Calculated properties

| Compound | Space group | Functional | Remark | Result |
|---|---|---|---|---|
| WRh4Ir2 | #12 | DFT (r2SCAN) | - | interband ε_2 at 0.5 eV 214; interband ε_2 at 0.75 eV 127; interband ε_2 at 1 eV 89; interband ε_2 at 1.25 eV 74; interband ε_2 at 1.5 eV 56; interband ε_2 at 2 eV 38 |
| Ti6As2O | #12 | DFT (r2SCAN) | - | stiffness coefficient c44 86.9 GPa; stiffness coefficient c55 84.6 GPa; stiffness coefficient c66 96.9 GPa; stiffness coefficient c15 2.7 GPa; stiffness coefficient c25 6.1 GPa; stiffness coefficient c35 -8.6 GPa |
| Eu6SeO12 | #148 | DFT (r2SCAN) | - | electron mass m* in the basal (ab) plane 5.1 m0; electron effective mass along [001] 20 m0 |
| Ca3Mg2Al9 | #71 | DFT (r2SCAN) | - | average volume per atom 21.3 Å3/atom |
| TlSc(SO4)2 | #12 | DFT (r2SCAN) | - | ΔE_f -2.01 eV per atom |
| NaTl2Ni2F7 | #139 | r2SCAN+U | - | magnetization M 0.00 Bohr magnetons per atom |
| HfV2Fe9 | #166 | DFT (r2SCAN) | - | Hf spin moment magnitude (with SOC) 0.40 Bohr magnetons; V spin moment magnitude (with SOC) 2.28 Bohr magnetons; total spin moment (SOC included) 16.01 μB per formula unit |
| YbPdCu4 | F-43m | DFT (r2SCAN) | - | Yb 5d PDOS at E_F (states/eV/Yb atom) 0.38; Yb 4f PDOS at E_F (states/eV/Yb atom) 1.20; Pd 4d PDOS at E_F (states/eV/Pd atom) 0.16; Cu 3d PDOS at E_F (states/eV/Cu atom) 0.068 |
| Pd6Pt3Ga | P21/m | DFT (r2SCAN) | - | per-atom electron population of the occupied Ga(4p) states 2.0; centre of gravity of the occupied Ga 4p states with respect to the Fermi energy -4.06 eV |
| MgTiIn2 | #123 | DFT (r2SCAN) | - | B_0 72 GPa |
| NbSeS | #187 | r2SCAN+rVV10 | - | spectral reflectance R(λ) at 450 nm 39 %; spectral reflectance R(λ) at 550 nm 33 %; spectral reflectance R(λ) at 633 nm 31 %; spectral reflectance R(λ) at 650 nm 31 % |
| SrPu(PO4)2 | C2/m | r2SCAN+U | - | magnetization M 0.33 Bohr magnetons per atom |
| C14H18 | P21/c | r2SCAN+SOC | - | valence-band spin splitting 0.00 meV; valence-band spin-splitting strength α_v 0.00 eV Å; conduction-band spin splitting 0.00 meV; spin-splitting parameter α of the conduction band 0.00 eV Å |
| LaZrZn4 | #191 | DFT (r2SCAN) | - | per-atom electron population of the occupied Zn(3d) states 9.9; centre of gravity of the occupied Zn 3d states with respect to the Fermi energy -7.20 eV |
| Rb2InNpBr6 | P21/c | r2SCAN+U | - | J_s 0.12 T |
| Gd2Cu(SeO3)4 | #14 | r2SCAN+U | - | average gadolinium spin moment with its induced spin polarisation included 7 Bohr magnetons; average copper spin moment with its induced spin polarisation included 1 Bohr magnetons |
| Cu4AgZn5 | P4/mmm | DFT (r2SCAN) | - | interband ε_2 at 0.5 eV 52; interband ε_2 at 0.75 eV 14; interband ε_2 at 1 eV 4.5; interband ε_2 at 1.25 eV 2.0; interband ε_2 at 1.5 eV 1.1; interband ε_2 at 2 eV 0.39 |
| Ag2NiVSe4 | #111 | r2SCAN+rVV10 | - | G 10.2 GPa; E 27.4 GPa; Poisson's ratio σ 0.35; mass density 5.28 g/cm³; hydrostatic bulk modulus 29.3 GPa; elastic anisotropy (universal index) 2.1 |
| Ba3Ce2UP6 | #12 | r2SCAN+rVV10 | - | DOS(E_F) (with SOC) 0.90 per eV per atom |
| pyrite-type OsS2 | Pa-3 | DFT (r2SCAN) | - | B_0 208 GPa |
| Y3AsS2 | #71 | DFT (r2SCAN) | - | centre of gravity of the occupied S 3p states with respect to the Fermi energy -5.44 eV |
| C10H4N2S4 | #14 | r2SCAN+rVV10 | - | electron effective mass for density of states calculations 5.8 m0; N_C (300 K) 3.5e+20 cm^-3; energy separation to the next conduction band 0.00 eV; hole effective mass m_h* 22 m0; valence band DOS mass 15 m0; effective DOS N_v (T = 300 K) 1.5e+21 cm^-3 |
| Tl3La2HoTe6 | #12 | r2SCAN+rVV10 | 4f levels left out | energy above the convex hull 5 meV/atom; mass density 6.98 g/cm³; formation energy per atom including spin-orbit coupling -1.248 eV per atom |
| K3TlIn2Cl6 | C2/m | r2SCAN+rVV10 | - | electron effective mass for density of states calculations 0.50 m0; N_C (300 K) 8.9e+18 cm^-3; energy separation to the next conduction band 0.23 eV; hole effective mass m_h* 12 m0; valence band DOS mass 17 m0; effective DOS N_v (T = 300 K) 1.7e+21 cm^-3 |